First-principles data

HSE06+D3(BJ) gives triclinic Hg3GeO4 (space group No. 1) ((100) in-plane biaxial strain of +1.5%) a calculated smallest direct gap of 3.265 eV. DFT-PBEsol gives monoclinic RbKLiP (space group No. 11) a calculated smallest direct gap of 1.065 eV. rVV10 gives monoclinic C7H4F2Se (space group No. 11) (at a pressure of 1 GPa) (remark: doubtful: the cell isn't fully relaxed) a calculated smallest direct gap of 1.201 eV. rev-vdW-DF2 predicts that monoclinic C6H18BGaO (space group No. 14) has a calculated smallest direct gap of 5.377 eV. evGW0@r2SCAN predicts that ZrSeTe (space group I212121) (+0.5% uniaxial strain along [010]) has a calculated smallest direct gap of 2.725 eV and a median energy of the optical transitions of 5.138 eV. DFT-r2SCAN gives BaZrPbO5 (space group C2/c) (+1% biaxial strain in the (100) plane) a calculated smallest direct gap of 1.551 eV. AM05 predicts that In3GaAl3P7 (space group R3m) has a calculated smallest direct gap of 1.199 eV. TPSS gives Bi3SbTe3 (space group P21/m) a calculated smallest direct gap of 0.694 eV.